Simulation summary

monoclinic Al₃C₃Ti₄V₂ in C2/c was studied in r²SCAN, where its energy above the ground-state hull equals 2 meV atom⁻¹. Within r²SCAN with HSE06 band edges, a Sc/InGaAs₂ (001) Schottky junction (remark: this method failed a lab check: a barrier's change between two contacts on one III–V crystal; this method failed a lab check: a barrier's change between two nitrides or other such compounds on Si or Ge) is found to have an n-type barrier height of -0.32 eV and a p-type barrier height of 0.84 eV. Within r²SCAN+rVV10 with HSE06 band edges, a HfS₃/Bi₂Te₂S heterobilayer is found to have a conduction band offset (HfS₃ relative to Bi₂Te₂S) of 0.388 eV. Within r²SCAN, monoclinic IrMgO₆Y₂ in P2₁/c is found to have a Vzz(Ir) of -30.5 ×10²¹ V/m², an EFG asymmetry parameter η at the Ir site of 0.21, an Ir quadrupolar coupling constant CQ (absolute value) of 602 MHz and a highest nuclear quadrupole resonance frequency of iridium of 303 MHz.